Calculated properties

Within MACE-MPA-0 (machine-learned potential), a substitutional chlorine impurity at the oxygen site (site 4 of 5) in monoclinic La2Si2O7 (P2_1/m) (sublattice concentration 1/28) is found to have a substitutional energy of 3.38 eV. Within GGA-PBEsol, a neutral oxygen-site vacancy (site 5 of 6) in orthorhombic ordered Hf0.25Zr0.75O2 (Pmm2) (24-atom supercell, referenced to the pure elements) is found to have a formation enthalpy of 5.98 eV. The (11-20) face of rhombohedral CdSnP2 (cadmium tin phosphide) (R3m) (4.2-Å-thick slab) was studied in PBEsol+D3(BJ) (remark: doubtful: it includes the strain energy of another functional's geometry), where its surface energy γ equals 0.66 J/m^2. LaAgF4 (R-3m) was studied in PBEsol+D3(BJ), where its computed band gap equals 2.37 eV.